First-principles data

When the yttrium silver gold sulfide Y2AgAuS4 (P-6m2) is calculated with r2SCAN+rVV10, the distance to the next valence band is 0.00 eV. When the strontium calcium uranium oxide SrCaU2O8 (R-3m) is calculated with r2SCAN, the distance to the next valence band is 0.01 eV. When BaZnGeO4 (P6_3) is calculated with r2SCAN, the distance to the next valence band is 0.00 eV. When Ba2P6O17 (P2_1) is calculated with r2SCAN, the distance to the next valence band is 0.00 eV. We ran r2SCAN on K3Tl(SeO3)2 (P-3) and found that its distance to the next valence band is 0.95 eV. When the sodium lithium tantalum sulfide NaLiTa2S4 (P-3m1) is calculated with r2SCAN, the distance to the next valence band is 0.73 eV. When FrSnP (P63mc) is calculated with r2SCAN+rVV10, the distance to the next valence band is 1.10 eV. We ran r2SCAN on monetite (CaHPO4) (P1) and found that its distance to the next valence band is 0.09 eV. When the calcium niobium oxide Ca4Nb2O9 (P-1) is calculated with r2SCAN, the distance to the next valence band is 0.06 eV. We ran r2SCAN on AuAsF6 (F-43m) and found that its distance to the next valence band is 0.00 eV. We ran r2SCAN on K3Sc3HfS8 (R-3m) and found that its distance to the next valence band is 0.00 eV. When SrSc2Te4 (Cmcm) is calculated with r2SCAN+rVV10, the distance to the next valence band is 0.04 eV. When Ba2Pa(SH)S4 (Cmc2_1) is calculated with r2SCAN+rVV10, the distance to the next valence band is 0.00 eV. When C14H28N12O10 (P-1) is calculated with r2SCAN+rVV10, the distance to the next valence band is 0.01 eV. When ZnB2S4O16 (P2_1/c) is calculated with r2SCAN, the distance to the next valence band is 0.00 eV. We ran r2SCAN+rVV10 on RbLi2AgBr4 (I-42m) and found that its distance to the next valence band is 0.00 eV. We ran r2SCAN on Rb3Sc(OH)6 (R-3c) and found that its distance to the next valence band is 0.00 eV. When Sr4AsBr5 (C2/m) is calculated with r2SCAN+rVV10, the distance to the next valence band is 0.35 eV. When LaB2O4Br (P-1) is calculated with r2SCAN, the distance to the next valence band is 0.61 eV. When the lithium silver aluminum fluoride Li2AgAlF6 (R3) is calculated with r2SCAN, the distance to the next valence band is 0.00 eV. We ran r2SCAN+rVV10 on BaTcO4Br (C2/m) and found that its distance to the next valence band is 0.38 eV. We ran r2SCAN+rVV10 on C8H12NNaO10 (P-1) and found that its distance to the next valence band is 0.03 eV. We ran r2SCAN+U on ZnCoRhO4 (Imma) and found that its distance to the next valence band is 0.17 eV. When the rubidium mercury telluride Rb2Hg3Te2 (C2/m) is calculated with r2SCAN+rVV10, the distance to the next valence band is 0.11 eV.